Task: estimate the TASK result for a Si dangling bond (backed by three Si) near the interface of SiO2 on Si(001) under 1.5% biaxial compression (0.9 Å into the Si from interface 2) (remark: one site in one model; shallow levels aren't counted).
Answer: q(E_F = E_VBM), Si 0.00 e and equilibrium charge state at E_F = E_C in Si -1 e

Q: What does HSE06 give for V_O near the interfaces of a HfO2/SiO2 bilayer on Si(001) (0.1 Å into the amorphous HfO2 from interface 2, the first interface of SiO2 with HfO2, at a site bonded to 2 Hf + 1 Si) (remark: one site in one model; shallow levels aren't counted; a nearby site is lower; a lower state of another sort isn't counted; the defect moves or rebonds away from this site; includes a wider rearrangement of the stack; a lower structure may be missing)?
A: The q(E_F = E_VBM), Si is 2 e and the equilibrium charge state at E_F = E_C in Si is 0.00 e.

Task: estimate the HISS result for nitrogen vacancy near the Si3N4/Si(001) interface (2.4 Å into the amorphous Si3N4 from interface 1, at a site bonded to 3 Si) (remark: one site in one model; shallow levels aren't counted; includes a wider rearrangement of the stack).
Answer: q(E_F = E_VBM), Si 1 e and equilibrium charge state at E_F = E_C in Si -1 e